With PET-MAD-S 1.6+D3(BJ) (machine-learned potential), we obtain for CsF6LuZn (P312) a VRH shear modulus G of 10.53 GPa, an aggregate Young's modulus Y (VRH) of 28.57 GPa, a C11 of 60.67 GPa, a C12 of 39.61 GPa, a C13 of 23.01 GPa and a C33 of 33.24 GPa.
Calculations on PbZn5Te6 (P3m1) with SevenNet-0 (machine-learned potential) yield a VRH shear modulus G of 10.43 GPa, an aggregate Young's modulus Y (VRH) of 28.67 GPa, a C11 of 56.23 GPa, a C12 of 29.27 GPa, a C13 of 26.57 GPa and a C33 of 65.35 GPa.
With SevenNet-l3i5 (machine-learned potential), we obtain for P4Sc5Se (Immm) a VRH shear modulus G of 40.13 GPa, an aggregate Young's modulus Y (VRH) of 105.9 GPa, a VRH Poisson's ratio of 0.320, a polycrystalline longitudinal sound velocity of 6.398 km s⁻¹, a speed of sound (shear waves, polycrystal) of 3.291 km s⁻¹ and a θD^el of 410.0 K.
With SOGGA, we obtain for BaPb2Se4Sr (P2/m) a VRH shear modulus G of 25.70 GPa, an aggregate Young's modulus Y (VRH) of 65.57 GPa, a VRH Poisson's ratio of 0.276, a polycrystalline longitudinal sound velocity of 3.556 km s⁻¹ and a speed of sound (shear waves, polycrystal) of 1.978 km s⁻¹.
With PET-OMat-S+D3(BJ) (machine-learned potential), we obtain for Cd5STe5Zn (P3m1) a VRH shear modulus G of 13.43 GPa, an aggregate Young's modulus Y (VRH) of 36.48 GPa, a C11 of 60.53 GPa, a C12 of 35.79 GPa, a C13 of 29.68 GPa and a C33 of 76.06 GPa.
With MACE-MPA-0 (machine-learned potential), we obtain for Cd4MnRh2 (P4/mmm) a VRH shear modulus G of 18.83 GPa, an aggregate Young's modulus Y (VRH) of 52.73 GPa, a C11 of 142.8 GPa, a C12 of 33.70 GPa, a C13 of 86.57 GPa and a C33 of 94.15 GPa.
Calculations on Hg5ZnS2Te4 (P3m1) with Stillinger-Weber (force field) yield a VRH shear modulus G of 16.81 GPa, an aggregate Young's modulus Y (VRH) of 45.35 GPa, a C11 of 72.05 GPa, a C12 of 38.37 GPa, a C13 of 37.19 GPa and a C33 of 81.31 GPa.
With PET-OMat-S (machine-learned potential), we obtain for CuSn2Sb3 (Cc) a VRH shear modulus G of 16.67 GPa, an aggregate Young's modulus Y (VRH) of 44.15 GPa, a VRH Poisson's ratio of 0.324, a polycrystalline longitudinal sound velocity of 3.376 km s⁻¹, a speed of sound (shear waves, polycrystal) of 1.721 km s⁻¹ and a θD^el of 179.4 K.
Calculations on CuSiO3 (R3c) with MACE-MPA-0 (machine-learned potential) yield a VRH shear modulus G of 100.2 GPa, an aggregate Young's modulus Y (VRH) of 262.3 GPa, a C11 of 428.0 GPa, a C12 of 199.4 GPa, a C13 of 118.0 GPa and a C33 of 358.8 GPa.
Calculations on Co2Rh3Ru (P3m1) with PET-OMat-S (machine-learned potential) yield a VRH shear modulus G of 128.4 GPa, an aggregate Young's modulus Y (VRH) of 324.3 GPa, a C11 of 437.5 GPa, a C12 of 145.9 GPa, a C13 of 112.3 GPa and a C33 of 433.0 GPa.
Calculations on Fe4MnNiPd2 (P4/mmm) with MACE-MPA-0 (machine-learned potential) yield a VRH shear modulus G of 62.91 GPa, an aggregate Young's modulus Y (VRH) of 164.2 GPa, a C11 of 244.2 GPa, a C12 of 58.25 GPa, a C13 of 113.8 GPa and a C33 of 202.7 GPa.
With PET-MAD-S 1.6 (machine-learned potential), we obtain for As3BiRu2 (Pm) a VRH shear modulus G of 98.81 GPa, an aggregate Young's modulus Y (VRH) of 240.5 GPa, a VRH Poisson's ratio of 0.217, a polycrystalline longitudinal sound velocity of 5.388 km s⁻¹, a speed of sound (shear waves, polycrystal) of 3.240 km s⁻¹ and a θD^el of 402.0 K.
Calculations on Ta4IrCd3 (Pmmm) with SevenNet-0 (machine-learned potential) (remark: doubtful: it relaxed to a cell whose proportions differ from the given one's by over 8%) yield a VRH shear modulus G of 37.07 GPa, an aggregate Young's modulus Y (VRH) of 104.4 GPa, a VRH Poisson's ratio of 0.408, a polycrystalline longitudinal sound velocity of 4.095 km s⁻¹, a speed of sound (shear waves, polycrystal) of 1.610 km s⁻¹ and a θD^el of 206.6 K.
With MACE-MPA-0 (machine-learned potential), we obtain for FePt6W (P4/mmm) a VRH shear modulus G of 107.2 GPa, an aggregate Young's modulus Y (VRH) of 284.7 GPa, a highest Gamma-point phonon wavenumber of the calculated cell of 179.5 1/cm, a VRH Poisson's ratio of 0.328, a polycrystalline longitudinal sound velocity of 4.678 km s⁻¹ and a speed of sound (shear waves, polycrystal) of 2.365 km s⁻¹.
With SevenNet-l3i5 (machine-learned potential), we obtain for AgCaTe2 (P4/mmm) a VRH shear modulus G of 8.91 GPa, an aggregate Young's modulus Y (VRH) of 24.65 GPa, a C11 of 51.42 GPa, a C12 of 38.59 GPa, a C13 of 17.16 GPa and a C33 of 67.78 GPa.
Calculations on O8Sc2TaV (Amm2) with SevenNet-0 (machine-learned potential) yield a VRH shear modulus G of 37.45 GPa, an aggregate Young's modulus Y (VRH) of 95.97 GPa, a VRH Poisson's ratio of 0.281, a polycrystalline longitudinal sound velocity of 5.293 km s⁻¹, a speed of sound (shear waves, polycrystal) of 2.920 km s⁻¹ and a θD^el of 400.3 K.
With SevenNet-0 (machine-learned potential), we obtain for YCu2BiO2Se2 (Cm) a VRH shear modulus G of 23.86 GPa, an aggregate Young's modulus Y (VRH) of 64.81 GPa, a highest Gamma-point phonon wavenumber of the calculated cell of 497.1 1/cm, an energy per atom referenced to the P4mm atomic arrangement of 1.487 meV atom⁻¹, a VRH Poisson's ratio of 0.358 and a polycrystalline longitudinal sound velocity of 3.807 km s⁻¹.
Calculations on Hg3Zn5S6Te2 (P3m1) with GGA-PBEsol yield a VRH shear modulus G of 21.78 GPa, an aggregate Young's modulus Y (VRH) of 58.42 GPa, a C11 of 88.16 GPa, a C12 of 48.05 GPa, a C13 of 41.53 GPa and a C33 of 114.7 GPa.
Calculations on AsPtSbSr (Cm) with PET-OMAD-S (machine-learned potential) yield a VRH shear modulus G of 21.44 GPa, an aggregate Young's modulus Y (VRH) of 58.61 GPa, a highest Gamma-point phonon wavenumber of the calculated cell of 213.4 1/cm, an energy per atom referenced to the Amm2 atomic arrangement of 4.345 meV atom⁻¹, a VRH Poisson's ratio of 0.367 and a polycrystalline longitudinal sound velocity of 3.511 km s⁻¹.
Calculations on Mo5Ta3 (R32) with MACE-MPA-0 (machine-learned potential) yield a VRH shear modulus G of 49.97 GPa, an aggregate Young's modulus Y (VRH) of 137.6 GPa, a C11 of 241.9 GPa, a C12 of 131.2 GPa, a C13 of 174.5 GPa and a C33 of 234.0 GPa.
Calculations on AgO6RuTa (P312) with MACE-MPA-0 (machine-learned potential) yield a VRH shear modulus G of 21.97 GPa, an aggregate Young's modulus Y (VRH) of 59.51 GPa, a C11 of 169.0 GPa, a C12 of 85.30 GPa, a C13 of 32.48 GPa and a C33 of 66.73 GPa.
Calculations on BaHfPd2Sb2 (P-3m1) with MACE-MPA-0 (machine-learned potential) yield a VRH shear modulus G of 27.43 GPa, an aggregate Young's modulus Y (VRH) of 71.55 GPa, a C11 of 126.3 GPa, a C12 of 48.62 GPa, a C13 of 35.60 GPa and a C33 of 76.96 GPa.
Calculations on Mn5Ti4Y (P4/mmm) with PET-OMat-S (machine-learned potential) yield a VRH shear modulus G of 42.09 GPa, an aggregate Young's modulus Y (VRH) of 109.8 GPa, a C11 of 184.2 GPa, a C12 of 57.59 GPa, a C13 of 64.01 GPa and a C33 of 120.1 GPa.
With MACE-MPA-0 (machine-learned potential), we obtain for Al3LuO9Sc2 (P3m1) a VRH shear modulus G of 29.86 GPa, an aggregate Young's modulus Y (VRH) of 78.47 GPa, a C11 of 229.6 GPa, a C12 of 128.3 GPa, a C13 of 16.72 GPa and a C33 of 54.91 GPa.